Simulation summary

In-substituted perovskite CaTiO3 (1 In_Ti + 1 H_i per 8 f.u.), lowest-energy config. found, stress = 0, SG P1, pseudocubic a ≤ b ≤ c, single domain, 0 K, const. strain by DFT (PBEsol) (remark: the same calculation in r2SCAN+rVV10 missed its lab check; the cell is polar, so this may be a frozen ferroelectric's response; r2SCAN+rVV10 overestimates undoped CaTiO3's permittivity) -> isotropic average of the static dielectric tensor 96.9, static relative permittivity along the a axis 70.8, static relative permittivity along the b axis 175, static permittivity εc 45.2
tetragonal (P42/nmc) Hf0.5Zr0.5O2 co-doped with 9.38 at.% Al and 9.38 at.% V (cation basis), fully relaxed Hf13Zr13Al3V3O64 supercell, one special quasi-random structure by DFT (PBEsol) (remark: the same calculation in r2SCAN+rVV10 missed its lab check; the tetragonal cell is distorted, and is tetragonal only on average) -> mean strain-clamped static permittivity, electronic plus ionic 28.9, lowest principal static dielectric constant at constant strain 19.5, median principal value of the static relative permittivity tensor, constant strain 28.4, greatest principal value of the static relative permittivity tensor at zero strain change 38.9
(Y, Mo) co-doped anatase TiO2 (2 Y_Ti + 1 Mo_Ti in 16 f.u.), lowest-energy arrangement identified, zero stress, space group P1, ideal anatase setting with a ≤ b, monodomain, clamped (constant-strain) response at 0 K by DFT-LDA (remark: the same calculation in r2SCAN+rVV10 missed its lab check; the cell is polar, so this may be a frozen ferroelectric's response) -> isotropic average of the static dielectric tensor 41.7, static relative permittivity along the a axis 49.1, static relative permittivity along the b axis 50.8, static permittivity εc 25.1
2-formula-unit Ruddlesden–Popper Sr5Ti4O13 cell with 2 Al replacing Ti and 1 vacant O site, lowest-energy ordering found, zero-stress cell, space group C2, in-plane axes of the ideal RP cell labeled a ≤ b, single domain at 0 K under fixed strain by DFT (PBEsol) (remark: the same calculation in r2SCAN+rVV10 missed its lab check; the cell is polar, so this may be a frozen ferroelectric's response) -> isotropic average of the static dielectric tensor 98.4, static relative permittivity along the a axis 130, static relative permittivity along the b axis 133, static permittivity εc 32.4